crystal & space group & system & functional & result \\
\hline
Zr3Rh2PdAlIn2 & #38 & biaxially strained by +1% in the (001) plane & BEEF-vdW & density of states within about 0.2 eV of the Fermi energy 0.555 states/eV per atom \\
C3H7PO2 & #2 & - & HSE06+D3 & length of lattice vector a 5.770 Å; b lattice parameter 6.759 Å; cell length c 7.827 Å; density 1.270 g/cm³; avg. NN distance rNN 1.202 Å; d_min(H–first shell) 1.089 Å \\
Sn2Pb2SSe3 & P3m1 & - & GW (G₀W₀@HSE06) & calculated Eg^dir 1.452 eV \\
tin disulfide (SnS2) & #166 & using the SnSe2 cell parameters & r2SCAN+D3(BJ) & GH 12.52 GPa; E_VRH 28.34 GPa; C11 85.73 GPa; C12 18.26 GPa; C13 -1.14 GPa \\
Mg7MnO8 & #123 & uniaxial strain ∥ [110]: +0.5% & HSE06 & net magnetization 0.31 μB/atom \\
Sr2Sc2Se5 & #46 & - & PET-OMAD-S (machine-learned potential) & GH 17.44 GPa; E_VRH 46.32 GPa; Poisson's ratio (Hill) 0.328; vL (polycrystal) 3.973 km s⁻¹; polycrystalline shear wave velocity 2.010 km s⁻¹; elastic-constant Debye temperature TD 220.3 K \\
beta-MoB & Cmcm & +1.6% uniaxial strain along [010] & r2SCAN & distance from B to its farthest first-shell neighbor 1.843 Å; mean ε_trans -0.447 % \\
Ca5Pt2Sn & #140 & - & PBEsol & formation energy -0.78 eV/atom \\